{"formula": "VW3", "sg": "Fm-3m", "xc": "r²SCAN, from the Fermi surface", "average Drude plasma frequency [eV]": 6.88}
{"formula": "La3V2O8(AsO4)", "sg": "C2/c", "xc": "r2SCAN meta-GGA", "calculated density [g cm⁻³]": 5.40, "atomization energy per atom [eV per atom]": 6.27}
{"formula": "Ca2SnTeO7", "sg": "Imma", "xc": "HSE06 hybrid DFT", "calculated direct band gap [eV]": 4.09, "calculated density [g cm⁻³]": 5.18, "decomposition energy ΔEd (compound minus competing phases) [meV atom⁻¹]": -2}
{"formula": "Cd2AuGaTe4", "sg": "I-4", "case": "temperature: 600, bands: hse06, carriers: holes, doping: 19", "xc": "r²SCAN's bands fitted to HSE06's (with spin-orbit coupling)", "Eg of the adopted band structure in HSE06 with spin-orbit interaction [eV]": 0.60}
{"formula": "Sc4Mo3", "sg": "R-3", "xc": "r2SCAN meta-GGA", "signed spin polarisation of the current (majority +, minority −) [%]": 0.00, "min. plasma freq. over all directions [eV]": 1.48, "maximum plasma frequency over all directions [eV]": 1.72, "resistivity–MFP product [10⁻¹⁶ Ω m²]": 35.4, "resistivity × electron MFP, best axis [10⁻¹⁶ Ω m²]": 30.8, "resistivity × electron MFP, worst axis [10⁻¹⁶ Ω m²]": 38.2}
{"formula": "NF3(12-32) surface", "sg": "R3m", "xc": "r²SCAN+rVV10", "surface energy per unit area [J m⁻²]": 0.08}
{"formula": "Ti6ON", "sg": "P-31c", "xc": "r²SCAN, for the best-conducting or the mean polarisation", "remark": "above a zero of ε1 at 0.30 eV that is too damped to count", "lowest plasmon energy for the electric field along the most conductive direction or averaged over directions [eV]": 10.26}
{"formula": "Lu13Y6N19", "sg": "R-3", "case": "temperature: 300, grain: 50", "xc": "Boltzmann equation in PET-MAD, on a structure that the potential relaxed and DFT didn't", "four-phonon scattering fraction for heat-carrying phonons at 300 K (BTE, MLIP) [%]": 5.0, "κ-weighted median phonon MFP (MLIP, BTE, 300 K) [nm]": 137.3, "phonon thermal conductivity along a at 300 K from the BTE with MLIP force constants [W/(m K)]": 10.88, "κL along b at 300 K (BTE, MLIP) [W/(m K)]": 10.88, "lattice thermal conductivity κL in the c direction at 300 K from the phonon BTE with a machine learning interatomic potential [W/(m K)]": 11.30, "average lattice thermal conductivity at 300 K for a grain size of 50 nm (BTE, machine-learning potential) [W/(m K)]": 4.05}
{"formula": "ZrSb4O8", "sg": "P-4b2", "xc": "r²SCAN+rVV10 with the gap of HSE06, with independent particles", "optical constant k of the film at 193 nm": 1.19, "n_film(193 nm)": 2.22}
{"formula": "HfZrB4", "sg": "P6/mmm", "xc": "r2SCAN meta-GGA", "bulk modulus B0 [GPa]": 250}
{"formula": "SiC(10-12) surface", "sg": "P-3m1", "experiment": "SiC (hexagonal, P63mc): mean surface energy 3 J/m²", "xc": "r2SCAN meta-GGA", "remark": "may be polar", "surface energy per unit area [J m⁻²]": 3.10}
{"formula": "KSiAs", "sg": "P6_3mc", "xc": "r²SCAN+rVV10", "calculated density [g cm⁻³]": 3.06, "decomposition energy ΔEd (compound minus competing phases) [meV atom⁻¹]": 178, "atomization energy per atom [eV per atom]": 3.24}
{"formula": "pyrite-type MnTe2", "sg": "Pa-3", "xc": "HSE06 hybrid DFT", "calculated band gap [eV]": 0.46}
{"formula": "AlMoF6", "sg": "R-3", "case": "temperature: 300, mass of: Al, mass: 184.0", "xc": "Boltzmann equation in r²SCAN+U+rVV10, with Al's mass set to 184", "average frequency-normalised phonon broadening at 300 K from Boltzmann transport in r2SCAN+U with a modified mass for one element [%]": 1.82, "coherence fraction κC/κL at 300 K (r2SCAN+U, BTE, one element's mass changed) [%]": 2.01, "proportion of heat-carrying phonon scattering caused by 4-phonon interactions at 300 K (Peierls-Boltzmann equation, r2SCAN with a Hubbard U correction, one element assigned a different mass) [%]": 6.9, "mean free path Λ50 at which the normalised cumulative κ_lat reaches 0.5 (r²SCAN+U BTE, one element's mass modified, T = 300 K) [nm]": 45.8}
{"formula": "Sn3As4", "sg": "P-43m", "case": "temperature: 900, bands: hse06, carriers: holes, doping: 19", "xc": "strained cells' levels (r²SCAN, without spin-orbit coupling)", "deformation potential E_def of the valence band [eV]": 1.3}
{"formula": "CdGeS", "sg": "Imm2", "xc": "HSE06 hybrid DFT", "calculated band gap [eV]": 0.77}